DFT results

Compound & Symmetry & Method & Real part of the dielectric function at 633 nm & Imaginary relative permittivity (2nk) at 633 nm \\
\hline
Y4PdZn2Al & R-3m & r2SCAN & 1.1 & 16 \\